crystal & space group & method & result & experiment \\
\hline
B₂NAs & P4̄m2, #115 & GGA-PBEsol & GH 173.8 GPa; Hill-averaged Young's modulus 406.9 GPa; elastic stiffness coefficient c11 438.0 GPa; elastic stiffness coefficient c12 54.94 GPa; elastic stiffness coefficient c13 106.6 GPa; elastic stiffness coefficient c33 445.4 GPa & - \\
ZnTe & - & GGA-PBEsol & GH 24.15 GPa; Hill-averaged Young's modulus 62.76 GPa; elastic stiffness coefficient c11 72.96 GPa; elastic stiffness coefficient c12 41.62 GPa; elastic stiffness coefficient c44 32.29 GPa & shear modulus = 23.5 GPa, Young's modulus = 61.1 GPa, C11 = 71.34 GPa (cubic, single crystal, 298 K, constant E), C12 = 40.8 GPa (zincblende, 298 K), C44 = 31.3 GPa (298 K) \\
HfSc₃N₄ & Pm3̄m, #221 & PET-OMAD-S (machine-learned potential) & GH 177.2 GPa; Hill-averaged Young's modulus 412.9 GPa; frequency of the highest optical mode at Γ in the computed cell 544.1 1/cm; HfN–ScN mixing energy (Fm3̄m endmembers as reference) -66.59 meV atom⁻¹; Voigt-Reuss-Hill Poisson ratio ν_VRH 0.165; polycrystalline longitudinal elastic wave velocity vl 8.005 km s⁻¹ & - \\
AuAg₂In & P3̄m1, #164 & PET-OMAD-S (machine-learned potential) & GH 30.36 GPa; Hill-averaged Young's modulus 82.98 GPa; elastic stiffness coefficient c11 137.5 GPa; elastic stiffness coefficient c12 82.67 GPa; elastic stiffness coefficient c13 82.14 GPa; elastic stiffness coefficient c33 166.0 GPa & - \\